Crystal  Case  Method  Remark  Result
reaction SiIOH* → OH* + SiI* on Ru/Si-terminated CsCl-type RuSi(110)  -  rev-vdW-DF2  this method missed its lab check; the saddle has no imaginary mode on a rigid slab  intrinsic activation energy of the surface step, from the adsorbed reactant 0.95 eV
tetragonal (P42/nmc) HfO2 with Sn on 6.25% of the cation sites and uncompensated vacancies on 1.56% of the O sites  stress-free, one quasi-random Hf30Sn2O63 cell  r2SCAN+rVV10  the tetragonal cell is distorted, and is tetragonal only on average  effective coordination number of Sn 4.7; mean interatomic distance from Sn to its bonded neighbors 2.097 Å; effective coordination number of Hf 6.5; mean interatomic distance from Hf to its bonded neighbors 2.129 Å; effective coordination number of O 3.3; mean interatomic distance from O to its bonded neighbors 2.128 Å
amorphous 2:1:1 indium-gallium-zinc oxide  O atom (bonded to 2 In, 1 Ga and 1 Zn; 2.94 Å from the defect) at an O vacancy (charge 0; the missing O was bonded to 1 In, 1 Ga and 1 Zn; nearest metals Ga at 1.4 Å, In at 1.8 Å, Zn at 2.0 Å, In at 3.6 Å and In at 3.8 Å)  HSE06 on r2SCAN geometries  such values missed their lab check; a learned potential made the glass  ¹⁷O NMR quadrupolar coupling parameter C_Q 0.94 MHz
the gas-phase ion-pair formation e⁻ + WCpH2 → WH2⁺ (rearranged) + Cp⁻ + e⁻  -  CCSD(T)//ωB97X-D3(BJ)  not checked against measurements; a ground state's spin is unsure  thermochemical reaction threshold ΔE(0 K) 10.68 eV
amorphous 5:1:3 indium-gallium-zinc oxide  H atom (of a hydroxyl; nearest O at 1.026 and 1.54 Å; its O has Ga at 1.84 Å (which has 4 O), Zn at 2.14 Å (5 O), In at 2.28 Å (4 O)) at interstitial H (charge -1; as a hydroxyl; nearest metals Ga at 2.4 Å, Ga at 2.6 Å, Zn at 2.6 Å, In at 2.7 Å and In at 2.8 Å)  LAK on r2SCAN geometries  such values missed their lab check, which had only other elements; a learned potential made the glass; it may ionize in a larger cell; metals trap two of the electrons, and in HSE06 such forms are almost never as stable as charge +1; includes a lasting rearrangement of the glass  electric quadrupole coupling constant C_Q of the ²H nucleus 0.137 MHz; quadrupolar asymmetry 0.08
the reaction TaBr* → Ta* + Br* on Si-terminated TaSi2(10-12)  -  RPBE//rev-vdW-DF2  -  intrinsic activation energy of the surface step, from the adsorbed reactant 1.61 eV
near-interface O vacancy in HfO2/SiO2/strained Si0.75Ge0.25(001) (in-plane lattice constant of Si)  0.3 Å into the Si0.75Ge0.25 from interface 1, the upper (001) face of Si0.75Ge0.25 against SiO2, total charge 0, reaction: Si-Si + NH3 → Si-NH2 + H-Si  r2SCAN+rVV10  one path at one site in one model; not checked against measurements  forward barrier height 3.76 eV; reverse activation energy 1.34 eV; reaction energy ΔEr (EFS − EIS) 2.42 eV
a-InGaZnO (In:Ga:Zn = 2:3:1) with one O atom replaced by F  at an O site originally bonded to Ga at 1.86 Å, In at 2.05 Å, Ga at 2.23 Å, Fermi level at the conduction band minimum, against ½F2 and ½O2  HSE06  a learned potential made the glass; not checked against measurements; one site in one model; may include the glass's own relaxation  E_form, charge state +1 -0.54 eV; E_form, charge state -1 -0.32 eV
CH4 on H-terminated Si0.5Ge0.5(100)-(2×1), with one H per dimer atom  non-dissociative adsorption, θ = 0.82 nm⁻²  r2SCAN+rVV10  one random arrangement of the alloy  deformation energy of the surface 0.00 eV; adsorbate strain energy (distortion/interaction analysis) 0.00 eV; interaction energy of the strained adsorbate and surface in the distortion/interaction analysis -0.13 eV; nonlocal correlation contribution to the adsorption energy (dispersion) -0.10 eV; ZPE change on adsorption 0.02 eV; highest harmonic vibrational frequency of the adsorbate 3147 cm-1
amorphous In-Ga-Zn oxide (In:Ga:Zn = 1:3:2)  Ga atom (bonded to 4 O; 3.46 Å from the defect) at an O vacancy (charge 0; the missing O was bonded to 3 Ga; nearest metals Ga at 1.4 Å, Ga at 1.7 Å, Ga at 2.1 Å, Ga at 3.5 Å and Ga at 3.5 Å)  HSE06 on r2SCAN geometries  such values missed their lab check; a learned potential made the glass  C_Q(⁷¹Ga) -15.5 MHz
amorphous Al2O3 surface with OH at an areal density of 7.2 nm⁻²  C atom (bonded to H and 2 C; C-C 1.41 Å; one of 3 alike) of intact adsorbed MgCp2, surface concentration Γ = 0.90 nm⁻²  r2SCAN ΔSCF on r2SCAN+rVV10 geometries  not checked against measurements; one small patch, and a learned potential made the glass; the surface is metastable, as it has a lower form; partly dissociated, with a bond stretched by over 18%; a bond of the surface opens  C 1s binding energy shift relative to C bonded to H, 2 C and Mg in gas-phase MgCp2 -2.12 eV; initial-state part of the C 1s shift (relative to C bonded to H, 2 C and Mg in gaseous MgCp2) -1.17 eV; final-state (screening) part of the C 1s shift (relative to C bonded to H, 2 C and Mg in gaseous MgCp2) -0.95 eV
low-density amorphous structure of InGaZnO4 at 5.53 grams per cubic centimetre  O atom (bonded to 1 In, 1 Ga and 2 Zn; 2.68 Å from the defect) at interstitial H (charge -1; as a hydroxyl; nearest metals In at 2.5 Å, Ga at 2.6 Å, In at 2.8 Å, In at 2.8 Å and Zn at 2.9 Å)  r2SCAN  such values missed their lab check; a learned potential made the glass; it may ionize in a larger cell; metals trap two of the electrons, and in HSE06 such forms are almost never as stable as charge +1  ¹⁷O NMR quadrupolar coupling parameter C_Q 2.13 MHz; quadrupolar asymmetry 0.47
an isolated pair of neutral Mg and Sc atoms  lowest electronic state found, head-on collision, by centre-of-mass energy  scalar-relativistic CCSD(T)  not checked against measurements  minimum interatomic separation R_min in a collision at 3 eV 2.019 Å; minimum interatomic separation R_min in a collision at 10 eV 1.559 Å; minimum interatomic separation R_min in a collision at 30 eV 1.230 Å; minimum interatomic separation R_min in a collision at 300 eV 0.628 Å; minimum interatomic separation R_min in a collision at 1000 eV 0.4189 Å; minimum interatomic separation R_min in a collision at 3000 eV 0.2596 Å
the gas-phase dissociative ionization e⁻ + BBr2(SH) → BBr2 + SH⁺ + 2 e⁻  -  B2GP-PLYP-D3(BJ)//ωB97X-D3(BJ)  not checked against measurements  thermochemical reaction threshold ΔE(0 K) 14.69 eV
clean (110) surface of molybdenum  reaction CHO2* → H* + CO2 at a full inhibitor layer of HCOOH (bound by HCOOH → CHO2* + ½ H2; 7.2 per nm²), supercell area of 1.54 nm²  optB88-vdW//r2SCAN+rVV10  r2SCAN+rVV10 missed its lab check on layers' densities and losses; a higher saddle may lie on the way  activation barrier 1.57 eV
adsorbed CH3OH on Ir(211)  -  rev-vdW-DF2  this method missed its lab check  adsorbate binding energy (negative = attractive) -0.92 eV; formation energy referenced to gas-phase CH4, H2O and H2 0.26 eV